According to r2SCAN, tetragonal Sc$_{3}$AuO(101) in #140 has a surface formation energy of 1.70 J m⁻². At the r²SCAN+rVV10 level, monoclinic AgGaSeS(010) in #9 shows a surface formation energy of 0.52 J m⁻². According to r²SCAN+rVV10, orthorhombic monochlorogermane(010) in #36 has a surface formation energy of 0.12 J m⁻². At the r²SCAN+rVV10 level, tetragonal AgZn$_{2}$AlSe$_{4}$(102) in #121 shows a surface formation energy of 0.55 J m⁻². At the r²SCAN+rVV10 level, tetragonal K$_{2}$CuCl$_{5}$(112) in #107 (remark: may be polar) shows a surface formation energy of 0.24 J m⁻². According to r2SCAN, the (0001) surface of RbY3S4 in P63/mmc has a surface formation energy of 0.46 J m⁻². At the r²SCAN+rVV10 level, the (11-1) surface of CsNaZnTe2 in C2/c (remark: perhaps lowered by a distortion) shows a surface formation energy of 0.24 J m⁻². At the r2SCAN level, tetragonal La$_{4}$Sn$_{2}$O(112) in #139 shows a surface formation energy of 0.72 J m⁻². At the r2SCAN level, monoclinic CaLaCrMoO$_{6}$(11$\bar{3}$) in #7 shows a surface formation energy of 1.43 J m⁻². At the r2SCAN level, rhombohedral CdGaAsS(11$\bar{2}$0) in #160 shows a surface formation energy of 0.55 J m⁻². At the r²SCAN+rVV10 level, trigonal silver thioaluminate(10$\bar{1}$1) in #156 shows a surface formation energy of 0.52 J m⁻². At the PBEsol level, orthorhombic Sc$_{3}$Zn$_{2}$Al(131) in #65 shows a surface formation energy of 1.49 J m⁻². At the r²SCAN+rVV10 level, rhombohedral CsBaBr$_{3}$(11$\bar{2}$0) in #161 shows a surface formation energy of 0.26 J m⁻². According to r2SCAN, orthorhombic BaAuSn(121) in #44 (remark: perhaps lowered by a distortion) has a surface formation energy of 0.55 J m⁻². According to PBEsol, monoclinic InGaTe$_{3}$(11$\bar{1}$) in #9 (remark: perhaps lowered by a distortion) has a surface formation energy of 0.37 J m⁻². At the PBEsol level, hexagonal MgIr$_{2}$(10$\bar{1}$1) in #194 shows a surface formation energy of 2.04 J m⁻². At the r2SCAN level, rocksalt lanthanum monoxide(111) shows a surface formation energy of 1.14 J m⁻². According to r2SCAN, cubic BaPdGa(100) in #198 has a surface formation energy of 0.74 J m⁻². According to r2SCAN, cubic ScIr$_{3}$B(110) in #221 has a surface formation energy of 2.33 J m⁻². At the r2SCAN level, orthorhombic Ta$_{2}$Pd(113) in #69 shows a surface formation energy of 2.39 J m⁻². At the r2SCAN level, monoclinic Cs$_{3}$Nd(PO$_{4}$)$_{2}$(10$\bar{1}$) in #11 (remark: perhaps lowered by a distortion) shows a surface formation energy of 0.28 J m⁻². At the r2SCAN level, cubic Th$_{3}$In$_{2}$C(111) in #213 shows a surface formation energy of 1.01 J m⁻². At the r²SCAN+rVV10 level, the (100) surface plane of irarsite (IrAsS) in #198 shows a surface formation energy of 1.77 J m⁻². According to r2SCAN, the (001) surface of Ti3GaC in Cmcm has a surface formation energy of 2.28 J m⁻².